Simulation summary

Compound & Case & Functional & Remark & Result \\
\hline
oxidative addition reaction RhCl(PF3) + H2O → RhH(OH)Cl(PF3) in the gas phase & - & ωB97M-V//ωB97X-D3(BJ) & this method missed its lab check on activation energies & activation enthalpy at 298 K relative to the separated reactants on the singlet surface 34.2 kJ mol⁻¹ \\
the gas-phase addition OsO4 + H2 → OsO2(OH)2 & - & CCSD(T)//ωB97X-D3(BJ) & not checked against measurements; its basis overbinds saddles with such heavy atoms, so the barrier is probably too low & activation enthalpy at 298 K relative to the separated reactants on the singlet surface 104.5 kJ mol⁻¹ \\
gas-phase reaction Rh(C5Me5)(chd) + H2 → RhH(chd) + C5Me5H & chd: 1,3-cyclohexadiene & r2SCAN-D4//PBE0-D3(BJ) & not checked against measurements; the saddle lies below the separated products; oxidative addition wasn't searched & ΔH‡ (298 K), one step, relative to separated reactants 158.7 kJ mol⁻¹ \\
bimolecular gas-phase exchange Ga(CH3)3 + SiH2I2 → Ga(CH3)2I + SiH2ICH3 & - & r2SCAN-D4//ωB97X-D3(BJ) & not checked against measurements & activation enthalpy at 298 K relative to the separated reactants on the singlet surface 79.6 kJ mol⁻¹ \\
gas-phase reaction Ti(OMe)4 + H2 → TiH(OMe)3 + MeOH & - & CCSD(T)//PBE0-D3(BJ) & not checked against measurements & ΔH‡ (298 K), one step, relative to separated reactants 138.3 kJ mol⁻¹ \\
gas-phase reaction MoCl5 + Si(NH2)4 → Mo(NHSi(NH2)3)Cl4 + HCl & second reactant: a molecular model of an amino group; surface modeled: silicon nitride & PBE0-D3(BJ)//ωB97X-D3(BJ) (ωB97X-V for some structures) & not checked against measurements; another of the model's groups binds in the highest saddle, which may lie too low & enthalpic barrier at 298 K from infinitely separated reactants along the doublet reaction path -25.5 kJ mol⁻¹ \\
gas-phase reaction Ti(iPr)(OMe)3 → TiH(OMe)3 + propene & - & r2SCAN-D4//PBE0-D3(BJ) & not checked against measurements & H_TS − H_reactants at 298 K, single step 137.7 kJ mol⁻¹ \\
gas-phase reaction Se(vinyl)2 → SeH(vinyl) + C2H2 & - & CCSD(T)//ωB97M-V & not checked against measurements & H_TS − H_reactants at 298 K, single step 315.4 kJ mol⁻¹ \\